Computed values

Within SevenNet-0 (machine-learned potential), Nb₂PdC (niobium palladium carbide) (space group R-3m) is found to have a volume of 14.8 A^3/atom.

Within PET-MAD-S 1.6 (machine-learned potential), LuScSe₂ (lutetium scandium selenide) (space group R-3m) (remark: without LO-TO splitting) is found to have a highest optical phonon frequency at Γ of 226 1/cm.

MgGaAlSeS2Te (space group P1) (-1.6% biaxial strain in the (001) plane) was studied in HSE12, where its theoretical Eg equals 3.26 eV.

Within HSE06 hybrid DFT, ZrRuN (zirconium ruthenium nitride) (space group P4/nmm) is found to have a DOS within ~0.2 eV of EF of 0.360 states/eV per atom, a Voigt–Reuss–Hill shear modulus of 166.4 GPa, an E_Hill of 414.4 GPa, a stiffness matrix element C11 of 515.1 GPa, a stiffness matrix element C12 of 192.5 GPa and a stiffness matrix element C13 of 140.6 GPa.

Ba₂TiSnO₆ (barium titanium tin oxide) (space group Fm-3m) was studied in r2SCAN meta-GGA, where its volume equals 13.4 A^3/atom.

Within MACE-MPA-0 (machine-learned potential), Ta₂TiCo₉ intermetallic (space group P-3m1) is found to have a heat of formation of -0.25 eV atom⁻¹.

Ta2Nb2GeSi (space group P4mm) (on the lattice of Ta2Zr2GeSi) was studied in SCAN, where its theoretical Eg equals 0.00 eV.

BaGaAlSe₄ (barium gallium aluminum selenide) (space group P4/nbm) (+1.5% (001) biaxial strain) was studied in optPBE-vdW, where its energy relative to the unstrained structure equals 2.219 meV/atom and its avg. in-plane stress (+ = tension) equals 0.787 GPa.